Calculated properties

Ag2GeS3 (space group Cmc21, No. 36) was studied in DFT (PBE), where its hole mass (harmonic mean over directions) equals 0.885 m_e. A 2D sheet of Fe2P2S3Se3 (space group Cm, No. 8) (1 layer) was studied in DFT-LDA, where its work function equals 5.20 eV.